r2SCAN meta-GGA gives Cl_i in an Ru(0001)/a-HfO$_{2}$/Ru(0001) stack (1.8 Å from the outermost electrode layer at interface 1, areal density 10.5×10¹³ cm⁻²) (remark: one site in one model; only its sign was checked against measurements) a shift of the electron barrier (positive if the effective work function rises) of 0.04 eV.
HSE06 hybrid DFT gives interstitial chlorine in an amorphous HfO$_{2}$–amorphous SiO$_{2}$ dielectric stack between TiN(001) electrodes, O-rich by 1.7 atoms per nm² (2.3 Å from the electrode's outer plane at interface 1 (with the amorphous HfO2), 8.6×10¹³ per cm²) (remark: one site in one model; the defect moves or rebonds away from this site; includes a wider rearrangement of the stack; only its sign was checked against measurements) a shift of the electron barrier (positive if the effective work function rises) of 0.50 eV.